Simulation summary

YPdAs, (100) film, around 14 Å in thickness, indices relative to the ordered structure's axes, outermost Y exchanged for Lu / HSEsol (remark: doubtful: this k-mesh is coarse for a metal) / workfunction 2.5 eV
Pd2TeSe6 (space group P-31m), (0001) slab, t_film = 19.4 Å / DFT-LDA / workfunction 5.3 eV
Zr3Sn (space group Pm-3m), (111) surface, 15.3 Å film / HSE / workfunction 4.0 eV
Y3RhPd2InSn2 (space group Amm2), (110) slab, t_film = 3.6 Å / AM05 / workfunction 2.7 eV
Ta2Te2Se, sheet / HSE / workfunction 4.8 eV
NiAs-type palladium monotelluride, (11-20) slab, t_film = 8.3 Å / r²SCAN / workfunction 4.8 eV
Ni2Al5, (001) film, about 10 Å thick, with Ti for the outermost Al / BEEF-vdW / workfunction 4.1 eV
CoNi2Te2 (space group Ibam), (010) slab, t_film = 20.7 Å / HISS / workfunction 4.8 eV
CaMgGa2Al, (100) film, thickness t ≈ 11 Å / DFT-LDA / workfunction 4.0 eV
Ba2AuCu (space group Amm2), (010) slab, t_film = 9.1 Å / r²SCAN / workfunction 2.7 eV
NbSi (space group P2_13), (001) slab, t_film = 7.5 Å / optB88-vdW / workfunction 3.9 eV
TiRh3 (space group Pm-3m), (111) surface, 11.0 Å film / MS-PBEl / workfunction 4.5 eV